[r2SCAN+rVV10] Br_S defect in a free-standing 1T-ZrS2 monolayer: most stable charge with Fermi level in mid gap = 1 e
[PBEsol + Landauer transport] bcc Mo(110) / 7.2 N atoms per nm² / hcp Ru(0001) junction, listed from the bottom up, matched at 14:15 surface cells, strained by up to 1.4%, each crystal's close-packed rows turned from the last one's by 11° (remark: the same calculation in r2SCAN missed its lab check on sharp joins of pure metals; an idealized interface): specific resistance = 1.10 fΩ m², mean electron reflection probability (incident from the lower Mo) = 54.8 %, mean electron reflection probability (incident from the upper Ru) = 66.7 %, Landauer conductance per area = 0.5520 ×10¹⁵ S/m²
[ωB97M-V/SMD//B3LYP-D4] the aqueous cleavage of the Ga-O bond of Ga(OH)2(H2O)-OGa(OH)2(H2O) (a cluster model of Ga2O3) by H2O2 (keeping its O-O bond), 3 further explicit waters, etchant at 1 mol/L, a path on which the metal first binds the new group (remark: this method missed its lab check; the metal has fewer neighbors than in many solids, so may react far more easily than its film; the metal may hold too few waters; ωB97M-V's barriers on metals are below measured ones; forms with a further bridge, which can be much lower, were left out): Gibbs energy barrier at 25 °C (largest rise from the reactants or any minimum reached first) = 34.3 kJ/mol, log10 of the Eyring rate per bond in s⁻¹ (25 °C, 1 mol/L of etchant) = 6.8
[r2SCAN-D4//ωB97X-D3(BJ)] gaseous IrOI2, name: diiodooxoiridium (remark: not checked against measurements; a ground state's spin is unsure): adiabatic ionization energy = 8.57 eV
[ωB97X-D3(BJ)] gaseous Ir(NH2), name: amidoiridium: Hirshfeld charge on the Ir atom = 0.02 e, Hirshfeld charge on the amido ligand = -0.02 e, Hirshfeld spin population on the Ir atom = 1.74, Hirshfeld spin population on the amido ligand = 0.26
[r2SCAN with semicore states] amorphous oxide with a metal composition of In:Ga:Zn = 3:1:2, O atom (bonded to 2 In and 2 Zn at 1.95 to 2.22 Å), defect-free, quenched sample 6 (remark: such values missed their lab check; a learned potential made the glass; the sign means little, as η is near 1): quadrupole coupling C_Q of ¹⁷O = 1.60 MHz
[HSE06 ΔSCF] amorphous SiO2 with an amorphous Al2O3 overlayer, Al atom (bonded to 4 O at 1.71 to 1.86 Å; 2.3 Å from the defect's centre; 2.8 Å into the amorphous Al2O3 from the interface) at interstitial H (charge +1; 4.0 Å into the amorphous Al2O3 from the interface) in a stack (remark: atoms' shifts narrowly missed their lab check; one small model of the interface; the frozen core made Al's shifts 12% off in test molecules): core-level Al 2p binding-energy shift (relative to the mean line inside the amorphous Al2O3 without the defect) = 1.44 eV
[DFT (LDA)] antipolar orthorhombic (Pbca) HfO2 doped with 12.5 cat.% In, charge-compensated by oxygen vacancies on 3.12% of the O sites, stress-free, one quasi-random Hf28In4O62 cell (remark: not checked against measurements): shortest edge of the pseudocubic cell = 4.990 Å, middle edge of the pseudocubic cell = 5.003 Å, longest edge of the pseudocubic cell = 5.187 Å
[r2SCAN+rVV10] distorted cubic TaN(100) without adsorbates, surface Ta atom (bonded to 5 N, and to N of the adsorbate; 0.6 Å below the adsorbate-free surface's top heavy atom) beside intact adsorbed SiMe3(NMe2), coverage 0.65 per nm² (remark: the thin slab distorts; the surface is metastable, as it has a lower form; at best metastable, as a reacted form is lower): shortest bond length Ta-N = 2.18 Å, longest bond length Ta-N = 2.30 Å, bond length Ta-N (to the adsorbate) = 2.46 Å
[r2SCAN ΔSCF on r2SCAN+rVV10 geometries] clean (110) surface of NiAl, Si atom (bonded to F and 3 C) of intact adsorbed SiMe3F, coverage 1.08 per nm² (remark: not checked against measurements): initial-state part of the Si 2p3/2 shift (relative to Si bonded to F and 3 C in gaseous SiMe3F, after adding the adsorbate-free surface's work function) = 1.58 eV
[r2SCAN ΔSCF on r2SCAN+rVV10 geometries] bare CoSi2(111), ending in a Si-Co-Si trilayer, C atom (bonded to 3 H and Al; one of 2 alike) of intact adsorbed AlMe3, coverage 0.91 per nm² (remark: not checked against measurements; at best metastable, as a reacted form is lower): core-level C 1s binding-energy shift (relative to C bonded to 3 H and Al in gaseous AlMe3, after adding the adsorbate-free surface's work function) = -1.41 eV, initial-state part of the C 1s shift (relative to C bonded to 3 H and Al in gaseous AlMe3, after adding the adsorbate-free surface's work function) = 0.56 eV, final-state (screening) part of the C 1s shift (relative to C bonded to 3 H and Al in gaseous AlMe3, after adding the adsorbate-free surface's work function) = -1.97 eV
[hybrid DFT (HSE06)] V_O defect in amorphous In-Ga-Zn oxide, In/Ga/Zn = 1/4/1, 174-atom sample no. 1 (remark: a learned potential made the glass; not checked against measurements; corrected for the glass's own relaxation; a lower path may be missing): long-range migration barrier from the deepest site (charge +2) = 2.24 eV
[r2SCAN+rVV10] hydroxylated m-HfO2(001) (7.6 bridging OH/nm²) after adsorption of 3.8 HCl/nm², 1.05 nm² cell: shift of the vacuum level from the unmodified surface (against the potential deep in the slab) = 1.19 eV
[r2SCAN with HSE06 band edges + a polaron self-interaction correction] ZrO2 in Pca21, Y on Zr's site (remark: a charge may not be stable; less sure for a partly filled d or f shell; the host's gap may be too narrow; the carriers probably lie mostly on the host's atoms; this method missed its lab check): transition level above valence band (0/-1) = 0.73 eV, transition level below conduction band (0/-1) = 4.77 eV
[HSE06-D3(BJ)//r2SCAN+rVV10] amorphous HfOF2 (a-HfOF2), reaction Hf* + 4 F* + 2 HBr(g) → Hf vacancy + HfF2Br2(g) + 2 HF(g) at a top Hf atom (originally bonded to 6 F), 1.39 nm² cell (remark: r2SCAN+rVV10 missed its lab check on which materials etch; one site of one small amorphous model): overall reaction energy per atom removed = 2.76 eV
[LAK on r2SCAN geometries] amorphous InGaZnO4 quenched at 3 K/ps, O atom (bonded to 1 In, 2 Ga and 1 Zn at 1.87 to 2.51 Å), defect-free, quenched sample 3 (remark: such values missed their lab check; a learned potential made the glass): quadrupole coupling C_Q of ¹⁷O = 3.72 MHz